Compound  Space group  Case  Theory  Remark  Result
forsterite (magnesium orthosilicate)  Pnma, #62  O 1s core level, reference: IrO2, in space group 136  r2SCAN meta-GGA  -  electron binding energy with the valence band edge E_v taken as zero 528.87 eV; ΔBE -1.13 eV; core-level shift excluding final-state screening -4.03 eV; final-state contribution to the core-level shift 2.89 eV
tetragonal Mo1 O5 P1  P4/n, #85  -  r2SCAN+U+rVV10  without LO-TO splitting  highest-frequency Γ mode without LO–TO splitting 1143 cm-1
monoclinic Na₂TeO₃ (sodium tellurite)  P2₁/c, #14  -  r2SCAN meta-GGA  -  mean on-site interatomic force constant (IFC) for Na 50 N/m; mean on-site interatomic force constant (IFC) for Te 519 N/m; mean on-site interatomic force constant (IFC) for O 182 N/m
layered double perovskite Cs₄CdSb₂Cl₁₂  -  holes  r2SCAN + spin-orbit coupling  -  thermoelectric power (TEP) at 900 K with doping of 1e+18 per cubic centimetre 724 μV K⁻¹; thermoelectric power (TEP) at 900 K with doping of 1e+19 per cubic centimetre 526 μV K⁻¹; thermoelectric power (TEP) at 900 K with doping of 1e+20 per cubic centimetre 327 μV K⁻¹; thermoelectric power (TEP) at 900 K with doping of 1e+21 per cubic centimetre 126 μV K⁻¹
HfSe2  R-3m  at 300 K  r2SCAN+rVV10  -  median group velocity of heat-carrying phonons along the direction of lowest thermal conductivity 1.5 km/s; τ_median of heat carriers along the axis of smallest κ 67 ps
orthorhombic In1 La1 Te2  Amm2, #38  evaluated at temperature T = 300 K  r2SCAN+rVV10  -  phonon frequency at 50% of cumulative κ_lat (grain size 100 nm) 55 cm-1; phonon frequency at 90% of cumulative κ_lat (grain size 100 nm) 104 cm-1
monoclinic Ca1 Ge1 S4 Sr1  P2₁/m, #11  -  HSE06 hybrid DFT  -  clamped-ion dielectric permittivity ε(∞) 4.54; real part of the refractive index 2.13; birefringence magnitude 0.017; sub-bandgap reflectance 0.130; electronic part of the polarisability (α_el) 21.9 Å³ per formula unit
orthorhombic Ge1 Ru1 S1  Pmn2₁, #31  -  r2SCAN meta-GGA  signs depend on the cell's orientation  nonlinear optical coefficient d33 -355 pm/V; nonlinear optical coefficient d31 -83.6 pm/V; nonlinear optical coefficient d32 0.79 pm/V
monoclinic Bi1 Sc1 Se3  P2₁/m, #11  -  r2SCAN+rVV10 and r2SCAN  -  Frohlich constant for electrons 1.33; electron polaron binding energy 31 meV; m*_pol (electron) 0.79 m0; dimensionless Fröhlich hole–phonon coupling constant 1.25; hole polaron stabilization energy 29 meV; effective mass of the hole polaron 0.69 m0
orthorhombic B3 F1 Mg5 O9  Pnma, #62  -  r2SCAN meta-GGA  -  mean on-site interatomic force constant (IFC) for Mg 178 N/m; mean on-site interatomic force constant (IFC) for B 622 N/m; mean on-site interatomic force constant (IFC) for O 337 N/m; mean on-site interatomic force constant (IFC) for F 138 N/m
monoclinic Mn1 O8 P2 W1  P2₁/m, #11  -  r2SCAN+U and HSE06  -  maximum polar-mode LO frequency ω_LO 1294 cm-1
SnICl  Pnma  -  r2SCAN+rVV10  -  mean on-site interatomic force constant (IFC) for Sn 57 N/m; mean on-site interatomic force constant (IFC) for I 46 N/m; mean on-site interatomic force constant (IFC) for Cl 53 N/m